First-principles data

α-quartz SiO<sub>2</sub>, complex of oxygen-site fluorine and silicon-site arsenic, charge -1, spin 1/2, about C1 symmetry, nucleus: O with 1 Si at 1.60 Å and 1 As at 1.83 Å, 1.83 Å from the atom with the most spin | PBEsol on HSE06 geometries (remark: this charge is never the stable one) | isotropic ¹⁷O hyperfine coupling a -0.06 MHz | axial ¹⁷O hyperfine coupling b (A∥ = a + 2b) -7.34 MHz | quadrupole coupling eQVzz/h of ¹⁷O -6.22 MHz | net spin on the atom (in its Voronoi cell) 0.048 electrons
monoclinic HfO<sub>2</sub> in P2<sub>1</sub>/c, monoclinic, complex of hydrogen at an interstitial site and hydrogen at an interstitial site, charge -1, spin 1/2, about Ci symmetry, nucleus: O with 3 Hf at 2.04 to 2.10 Å and 2 H at 2.10 to 2.30 Å, 2.1 Å from the atom with the most spin, mean of 2 alike | PBEsol on HSE06 geometries (remark: this charge is never the stable one) | isotropic ¹⁷O hyperfine coupling a -4.03 MHz | axial ¹⁷O hyperfine coupling b (A∥ = a + 2b) -1.39 MHz | quadrupole coupling eQVzz/h of ¹⁷O 0.90 MHz | net spin on the atom (in its Voronoi cell) 0.012 electrons
Ga1 In1 O4 Zn1 in P2/m, monoclinic, complex of a vacant zinc site and gallium-site aluminum, Ga and Zn ordered in rows, charge -1, spin 1/2, about C1 symmetry, nucleus: O with 2 Ga at 1.87 to 2.15 Å and 2 Zn at 2.00 to 2.03 Å, 2.54 Å from the atom with the most spin | DD-PBE0 on HSE06 geometries (remark: this charge is never the stable one) | isotropic ¹⁷O hyperfine coupling a -10.2 MHz | axial ¹⁷O hyperfine coupling b (A∥ = a + 2b) -12.6 MHz | quadrupole coupling eQVzz/h of ¹⁷O -2.74 MHz | net spin on the atom (in its Voronoi cell) 0.069 electrons
α-Al2O3 in R-3c, Sb on Al's site, charge -3, spin 1/2, about C1 symmetry, nucleus: O with 4 Al at 1.86 to 2.06 Å, 2.92 Å from the atom with the most spin | HSE06 (remark: this charge is never the stable one) | isotropic ¹⁷O hyperfine coupling a -40.8 MHz | axial ¹⁷O hyperfine coupling b (A∥ = a + 2b) -6.03 MHz | quadrupole coupling eQVzz/h of ¹⁷O 3.42 MHz | field-gradient asymmetry η 0.52 | net spin on the atom (in its Voronoi cell) 0.045 electrons | net s spin on the atom (in its PAW sphere) 0.004 electrons
Hf1 O4 Si1 in I4<sub>1</sub>/amd, tetragonal, silicon-site boron, charge +1, spin 1, about C2v symmetry, nucleus: O with 1 B at 1.55 Å and 2 Hf at 2.32 to 2.46 Å, with the most spin, mean of 2 alike | HSE06 (remark: a lower, rearranged state exists) | isotropic ¹⁷O hyperfine coupling a -26.1 MHz | axial ¹⁷O hyperfine coupling b (A∥ = a + 2b) -63.9 MHz | quadrupole coupling eQVzz/h of ¹⁷O -13.2 MHz | field-gradient asymmetry η 0.56 | net spin on the atom (in its Voronoi cell) 0.846 electrons | net s spin on the atom (in its PAW sphere) 0.013 electrons
β-Ga2O3 in C2/m, vacancy of Ga, charge -1, spin 1, on the Ga site with 4 O at a mean 1.84 Å, about C2h symmetry, nucleus: O with 2 Ga at 1.97 to 1.98 Å, with the most spin, mean of 2 alike | DD-PBE0 on HSE06 geometries | isotropic ¹⁷O hyperfine coupling a -24.4 MHz | axial ¹⁷O hyperfine coupling b (A∥ = a + 2b) -68.0 MHz | quadrupole coupling eQVzz/h of ¹⁷O -14.8 MHz | net spin on the atom (in its Voronoi cell) 0.936 electrons
HfZrO4 in Pc, N on O's site, polar orthorhombic phase, Hf and Zr in alternate (001) planes, charge 0, spin 1/2, on the O site with 2 Hf and 1 Zr at a mean 2.11 Å, about C1 symmetry, nucleus: O with 2 Hf at 2.04 to 2.16 Å and 1 Zr at 2.15 Å, 2.67 Å from the atom with the most spin | DD-PBE0 on HSE06 geometries (remark: this charge is never the stable one) | isotropic ¹⁷O hyperfine coupling a -14.6 MHz | axial ¹⁷O hyperfine coupling b (A∥ = a + 2b) -7.77 MHz | quadrupole coupling eQVzz/h of ¹⁷O 1.68 MHz | net spin on the atom (in its Voronoi cell) 0.045 electrons
monoclinic ZrO<sub>2</sub>, zirconium-site arsenic, charge 0, spin 1/2, about C1 symmetry, nucleus: O with 1 As at 1.79 Å and 2 Zr at 2.14 to 2.16 Å, 1.79 Å from the atom with the most spin | PBEsol on HSE06 geometries (remark: this charge is never the stable one) | isotropic ¹⁷O hyperfine coupling a -2.41 MHz | axial ¹⁷O hyperfine coupling b (A∥ = a + 2b) -7.04 MHz | quadrupole coupling eQVzz/h of ¹⁷O -4.95 MHz | net spin on the atom (in its Voronoi cell) 0.040 electrons
In1 P1, phosphorus-site oxygen, charge 0, spin 1/2, about Td symmetry, nucleus: O with 4 In at 2.30 to 2.32 Å, part of the defect and with the most spin | DD-PBE0 on HSE06 geometries | isotropic ¹⁷O hyperfine coupling a -320 MHz | axial ¹⁷O hyperfine coupling b (A∥ = a + 2b) 0.00 MHz | quadrupole coupling eQVzz/h of ¹⁷O 0.00 MHz | net spin on the atom (in its Voronoi cell) 0.093 electrons
wurtzite ZnO in P63mc, Ga on Zn's site next to a vacancy of Zn, charge 0, spin 1/2, about C1 symmetry, nucleus: O with 4 Zn at 1.96 to 1.99 Å, 3.01 Å from the atom with the most spin, the higher in isotropic coupling's size of 2 such | PBEsol on HSE06 geometries | isotropic ¹⁷O hyperfine coupling a -1.36 MHz | axial ¹⁷O hyperfine coupling b (A∥ = a + 2b) -6.67 MHz | quadrupole coupling eQVzz/h of ¹⁷O -0.56 MHz | net spin on the atom (in its Voronoi cell) 0.039 electrons
rutile TiO2 in P42/mnm, Al on Ti's site next to a vacancy of O, charge +2, spin 1/2, about C1 symmetry, nucleus: O with 2 Ti at 1.86 to 2.12 Å and 1 Al at 1.89 Å, 2.58 Å from the atom with the most spin | DD-PBE0 on HSE06 geometries | isotropic ¹⁷O hyperfine coupling a -7.25 MHz | axial ¹⁷O hyperfine coupling b (A∥ = a + 2b) -6.53 MHz | net spin on the atom (in its Voronoi cell) 0.037 electrons
sinoite (Si<sub>2</sub>N<sub>2</sub>O), silicon-site titanium, charge -2, spin 1, about C1 symmetry, nucleus: O with 1 Si at 1.57 Å and 1 Ti at 1.91 Å, 1.91 Å from the atom with the most spin | DD-PBE0 on HSE06 geometries (remark: this charge is never the stable one; the ground state is unsure) | isotropic ¹⁷O hyperfine coupling a 4.67 MHz | axial ¹⁷O hyperfine coupling b (A∥ = a + 2b) 0.48 MHz | quadrupole coupling eQVzz/h of ¹⁷O -2.50 MHz | net spin on the atom (in its Voronoi cell) 0.036 electrons